First-principles data

Crystal & System & Theory & Remark & Result \\
\hline
protonolysis reaction Rh(CH$_{2}$CHCH$_{2}$)$_{3}$(g) + HI(g) → Rh(CH$_{2}$CHCH$_{2}$)$_{2}$I(g) + CH$_{3}$CHCH$_{2}$(g) & - & PW6B95-D3(BJ)//ωB97X-D3(BJ) & the same calculation in ωB97M-V missed its lab check on transition metals' reaction enthalpies & H(products) − H(reactants) at 298 K -90.7 kJ/mol \\
gas-phase reaction Hf(MeCp)2(CH3)2 + Si(NH2)4 → Hf(NHSi(NH2)3)(MeCp)2(CH3) + CH4 & second reactant: a molecular model of an amino group; surface modeled: silicon nitride & ωB97M-V//ωB97X-D3(BJ) & not checked against measurements & H(products) − H(reactants) at 298 K -113.8 kJ/mol; Gibbs free energy of the products relative to the reactants at 100 °C and 1 bar -99.9 kJ/mol; Gibbs free energy of the products relative to the reactants at 200 °C and 1 bar -94.8 kJ/mol; Gibbs free energy of the products relative to the reactants at 300 °C and 1 bar -89.4 kJ/mol; Gibbs free energy of the products relative to the reactants at 400 °C and 1 bar -83.8 kJ/mol \\
gas-phase reaction WOCl4 → WCl4 + O & - & CCSD(T)//PBE0-D3(BJ) & not checked against measurements & 298 K enthalpy of reaction 593.8 kJ/mol \\
homogeneous gas reaction in which MoBr$_{4}$ and Al(CH$_{3}$)$_{2}$Cl swap ligands to yield MoBr$_{3}$Cl and Al(CH$_{3}$)$_{2}$Br & - & ωB97M-V//ωB97X-D3(BJ) & not checked against measurements & H(products) − H(reactants) at 298 K 7.1 kJ/mol; Gibbs free energy of the products relative to the reactants at 100 °C and 1 bar 1.7 kJ/mol; Gibbs free energy of the products relative to the reactants at 200 °C and 1 bar 0.1 kJ/mol; Gibbs free energy of the products relative to the reactants at 300 °C and 1 bar -1.5 kJ/mol; Gibbs free energy of the products relative to the reactants at 400 °C and 1 bar -3.2 kJ/mol \\
gas-phase reaction RuCp2 → RuCp + Cp & - & r²SCAN+rVV10//PBE0-D3(BJ) & not checked against measurements & 298 K enthalpy of reaction 582.9 kJ/mol \\
gas-phase reaction Mo(iPrCp)2H2 + NH3 → Mo(iPrCp)H2(NH2) + iPrCpH & - & r²SCAN-D4//PBE0-D3(BJ) & not checked against measurements & molar enthalpy of reaction, Δ_rH_m, at 298 K 206.2 kJ/mol \\
gas-phase reaction Ir(Me-amd)(chd) + H2 → IrH(chd) + HMe-amd & Me-amd: N,N'-dimethylacetamidinato, chd: 1,3-cyclohexadiene & r²SCAN-D4//PBE0-D3(BJ) & not checked against measurements & molar enthalpy of reaction, Δ_rH_m, at 298 K 139.6 kJ/mol \\
protolytic elimination of HI from TiI4 + CH3OH to form Ti(CH3O)I3 in the gas phase & - & CCSD(T)//ωB97X-D3(BJ) & the same calculation in ωB97M-V missed its lab check on transition metals' reaction enthalpies & H(products) − H(reactants) at 298 K -20.4 kJ/mol \\
gas-phase reaction Ge(OiPr)4 → GeH(OiPr)3 + Me2CO & - & ωB97M-V//PBE0-D3(BJ) & not checked against measurements & molar enthalpy of reaction, Δ_rH_m, at 298 K 99.2 kJ/mol; Gibbs free energy change of the reaction at 298 K and 1 bar 40 kJ/mol; Gibbs free energy change of the reaction at 500 K and 1 bar -1 kJ/mol; Gibbs free energy change of the reaction at 700 K and 1 bar -43 kJ/mol \\
gas-phase reaction CH3CCCCH → CH2CCCCH + H & - & optB88-vdW//PBE0-D3(BJ) & - & 298 K enthalpy of reaction 343.2 kJ/mol \\
the gas-phase reaction GeH3(vinyl) → GeH4 + C2H2 & - & r²SCAN-D4//PBE0-D3(BJ) & not checked against measurements & molar enthalpy of reaction, Δ_rH_m, at 298 K 168.0 kJ/mol \\
gas-phase reaction Bi(NHtBu)3 → Bi(NH2)(NHtBu)2 + Me2C=CH2 & - & PBE0-D3(BJ) & not checked against measurements & molar enthalpy of reaction, Δ_rH_m, at 298 K 73.3 kJ/mol; molar reaction entropy Δ_rS_m at 298 K and 1 bar 199 J/(mol K) \\